First-principles data

formula  space group  system  theory  remark  result
Si  Fd-3m  Hf on Si's site at the perfect 60° dislocation, Burgers vector 1/2⟨110⟩, line along ⟨110⟩, glide plane (111), core structure: glide set, with a 5/7 ring and its core atoms paired along the line, one defect per 15.4 Å of line  DFT (r2SCAN)  this method missed its lab check; the clean dislocation would itself be charged  defect–dislocation interaction energy at defect charge q = 0, with attraction counted as positive 1.51 eV
SiC  P63mc  interstitial He at the Si core of the basal 90° Shockley partial, 4H polytype, Burgers vector 1/3⟨1-100⟩, line along ⟨11-20⟩, glide plane (0001), core structure: glide set, with the double-period reconstruction, one defect per 12.3 Å of line  DFT (r2SCAN)  this method missed its lab check in Si  dislocation binding energy for a Fermi level 0.48 eV above the valence band maximum, positive if attractive 0.59 eV; dislocation binding energy for a Fermi level 2.4 eV above the valence band maximum, positive if attractive 0.59 eV
GaAs  F-43m, #216  Ni_i at the Ga-terminated core of the Lomer dislocation, Burgers vector 1/2⟨110⟩, line along ⟨110⟩, glide plane (001), core structure: 5/7 ring, one defect per 16.0 Å of line  HSE06 on r2SCAN geometries  the same calculation in r2SCAN missed its lab check in Si; may be much too strong, as the cell's other dislocations add to the shear; includes the potential of a charged line, which depends on the cell; the crystal between the cell's cores is strongly sheared  binding energy to the dislocation, positive if they attract, Fermi level 47% of the way up the gap, charge +1 at the core and 0 in the bulk 0.66 eV; defect–dislocation interaction energy at defect charge q = +1, with attraction counted as positive 0.70 eV